Calculated properties

| formula | space group | case | functional | ΔQ (+1/0) [amu^½ Å] | largest shift in atomic position between the relaxed +1 and 0 charge states [Å] |
|---|---|---|---|---|---|
| monoclinic hafnium(IV) oxide | P2$_{1}$/c | cobalt interstitial, net spin 2 μB at charge +1 and 1 μB at charge 0, in a metastable form at charge +1 | HISS | 4.34 | 0.26 |